surface-bound AlH on aluminum-terminated Ni2Al3(10-11) by rev-vdW-DF2 -> shortest Al-Al bond length at the adsorbate/surface interface 2.60 Å, internal Al-H bond length of the adsorbate 1.59 Å